Computed values

aluminum selenide (Al₂Se₃) (Cc), biaxially strained by +1% in the (001) plane / DFT (PBEsol) / computed band gap 1.82 eV [experimental value: unstrained Al2Se3 (α, monoclinic, Cc): band gap 3.1 eV]
ordered Cd₀.₂₅Hg₀.₂₅Zn₀.₅Te₀.₂₅Se₀.₇₅ (Cm) / PBE0 / shear modulus (Hill average) 20.83 GPa / Young's modulus (Hill average) 55.24 GPa / highest zone-centre vibration of the computed cell 193.3 cm⁻¹ / energy of mixing from CdHgZn2Se4 and CdHgZn2Te4 in the P-42m structure 13.68 meV/atom / Poisson's ratio (Hill average) 0.326 / longitudinal speed of sound in a polycrystal 3.630 km/s
NbAuAl2 (P4/mmm), -1% biaxial strain in the (100) plane / DFT (r2SCAN) / volume 15.9 Å³ per atom
Ca2BiIO6 (R3) / DFT (PBEsol) / computed smallest direct gap 1.587 eV
BaNa2Mg (Fm-3m), on the lattice of BaCa2Mg / DFT (r2SCAN) / computed band gap 0.00 eV
Cu4Ni2Sn3Sb3 (R32), +1% biaxial strain in the (11-20) plane / PET-OMat-S (machine-learned potential) / volume 18.8 Å³ per atom
ScAlN2 (P-4m2), +2% biaxial strain in the (110) plane / DFT (r2SCAN) / volume 12.5 Å³ per atom
HfRu₂B₂ (I4/mmm) / DFT (r2SCAN) / formation energy -0.48 eV per atom
TaW4 (I4/m) / DFT (r2SCAN) / lattice constant a 7.139 Å / lattice constant c 3.189 Å / density 18.73 g/cm³ / mean distance to the nearest neighbour 2.753 Å
C2ClNO (P-1), at 3 GPa / HSE06+D3(BJ) / volume 14.5 Å³ per atom
ordered CaS₀.₇₅Se₀.₂₅ (P4/mmm), at 1 GPa / DFT (r2SCAN) / lattice constant a 4.051 Å / lattice constant c 11.45 Å / density 2.965 g/cm³ / mean distance to the nearest neighbour 2.831 Å / shortest distance from Se to its first shell of neighbours 2.864 Å / longest distance from Se to its first shell of neighbours 2.921 Å
Ti₄B₂PSe (P6̄m2) / DFT (r2SCAN) / density 4.820 g/cm³ / mean distance to the nearest neighbour 2.337 Å / lattice constant a 3.326 Å / lattice constant c 11.62 Å / mean distance from the B site to its 6 nearest neighbours 2.269 Å